DFT results

## Ba2CaSrTaNbO9 [P3m1]
MACE-MPA-0 (machine-learned potential) results
remark: doubtful: the cell and its end members may not have kept one structure
E_mix (ref. Ba3SrTaNbO9 and Ca3SrTaNbO9, both P3m1): 16.51 meV per atom